First-principles data

Formula & Space group & Case & Theory & Result \\
\hline
Li2SeCl6 & P1 & gap: HSE06, wavelength: 589, thickness: 500 & r2SCAN+rVV10 & calculated Kane energy parameter of the lowest vertical band-to-band transition 1.27 eV \\
orthorhombic AlC₃NSi₃ & C222₁ & - & HSE06 & calculated smallest direct band-gap energy Eg,dir 2.36 eV \\
rhombohedral B₂Ba₂MgO₆ & R-3m & - & HSE06 & high-frequency dielectric constant ε∞ 3.17; lowest Γ-point optical vibrational wavenumber 49 cm^-1; highest zone-centre phonon wavenumber with the longitudinal-optical (LO) correction 1355 cm^-1 \\
tetragonal sodium borohydride & P4₂/nmc & gap: G0W0 & the Bethe-Salpeter equation (on r2SCAN's bands, from G0W0's gap) & calculated excitation energy of the lowest bright exciton (using the G0W0 quasiparticle gap) 8.71 eV \\
monoclinic Cr₂Cs₂O₇ & C2/m & - & r2SCAN & mean atomic volume 19.8 Å³/atom \\
rhombohedral AgAs₂Cd₄Rb & R-3m & - & PBEsol & intrinsic (phonon-limited) resistivity along the easy transport direction at room temperature 7.98 μΩ·cm; ratio of the largest to the smallest principal resistivity 77.32; electrical resistivity of a square nanowire 8 nm wide at room temperature 24.1 μΩ·cm \\
orthorhombic ordered CoSeI₀.₅Cl₀.₅ & Pmm2 & - & r2SCAN+rVV10 & mean atomic volume 21.4 Å³/atom \\
LuOCl & R-3m & - & r2SCAN & high-frequency dielectric constant ε∞ 3.43 \\